First-principles data

We ran r2SCAN on Mg6GeO8 [Fm-3m] (-4.5% biaxial strain in the (001) plane, other dimensions held) and found that its average nearest-neighbor distance is 1.945 Å, its minimum first-shell distance around O is 1.876 Å and its maximum distance from O to its first-shell neighbors is 2.096 Å.

When Mg3ZnO4 [P-6m2] (+3% [11-20] uniaxial strain, lateral dimensions fixed) is calculated with r2SCAN, the average nearest-neighbor distance is 2.035 Å, the minimum first-shell distance around O is 2.035 Å and the maximum distance from O to its first-shell neighbors is 2.137 Å.

When Au3Ga3SSe5 [Cm] (on the lattice of In3Ga3SSe5) is calculated with r2SCAN+D3(BJ), the average nearest-neighbor distance is 2.423 Å and the mean Au-site bond distance (CN = 4) is 2.704 Å.

We ran r2SCAN on ZrPd2Al [Fm-3m] (on the lattice of ZrPd2In) and found that its average nearest-neighbor distance is 2.849 Å and its mean Al-site bond distance (CN = 8) is 2.849 Å.

When tetragonal SiS2 [I-42d] (+1% uniaxial strain along [100], other dimensions held) is calculated with r2SCAN, the average nearest-neighbor distance is 2.137 Å, the minimum first-shell distance around Si is 2.136 Å and the maximum distance from Si to its first-shell neighbors is 2.139 Å.

When MgInAlO4 [R3m] (+2% [0001] uniaxial strain, lateral dimensions fixed) is calculated with r2SCAN, the average nearest-neighbor distance is 1.957 Å, the minimum first-shell distance around O is 1.879 Å and the maximum distance from O to its first-shell neighbors is 2.191 Å.

When HfMnCuRh [F-43m] (constrained to the HfMnIrRh lattice) is calculated with r2SCAN, the average nearest-neighbor distance is 2.737 Å and the mean Cu-site bond distance (CN = 8) is 2.737 Å.

We ran r2SCAN on Ca2MgPAs [Cmc2_1] (+2.4% (010) biaxial strain, out-of-plane dimension fixed) and found that its average nearest-neighbor distance is 2.738 Å, its minimum first-shell distance around Mg is 2.561 Å and its maximum distance from Mg to its first-shell neighbors is 2.758 Å.

When MnLi5 [Cmmm] (constrained to the MnPt5 lattice) is calculated with r2SCAN, the average nearest-neighbor distance is 2.766 Å and the mean Li-site bond distance (CN = 12) is 2.775 Å.

When CaO [P6_3/mmc] (+1.5% (0001) biaxial strain, out-of-plane dimension fixed) is calculated with r2SCAN, the average nearest-neighbor distance is 2.421 Å, the minimum first-shell distance around Ca is 2.421 Å and the maximum distance from Ca to its first-shell neighbors is 2.421 Å.

When BaAlAs2O8 [P-3m1] (constrained to the BaAlP2O8 lattice) is calculated with r2SCAN, the average nearest-neighbor distance is 1.762 Å and the mean As-site bond distance (CN = 4) is 1.651 Å.

We ran HSE06 on CdLuAsS [R3m] (constrained to the CdInAsS lattice) and found that its average nearest-neighbor distance is 2.551 Å and its mean Lu-site bond distance (CN = 4) is 2.622 Å.

We ran PBEsol on Li9NSe3 [Pm-3m] (constrained to the Li9NS3 lattice) and found that its average nearest-neighbor distance is 2.180 Å and its mean Se-site bond distance (CN = 10) is 2.545 Å.

When Hf5Pt3 [P-4m2] (constrained to the Ti5Pt3 lattice) is calculated with r2SCAN, the average nearest-neighbor distance is 2.557 Å and the first-shell ⟨d⟩ at the Hf site is 2.562 Å.

When Cd2Sn2S3Se [Cm] (constrained to the Pb2Sn2S3Se lattice) is calculated with PBEsol, the average nearest-neighbor distance is 2.617 Å and the mean Cd-site bond distance (CN = 6) is 2.908 Å.

We ran r2SCAN on Sc3NiAl5 [P-62m] (constrained to the La3NiAl5 lattice) and found that its average nearest-neighbor distance is 2.815 Å and its first-shell ⟨d⟩ at the Sc site is 2.791 Å.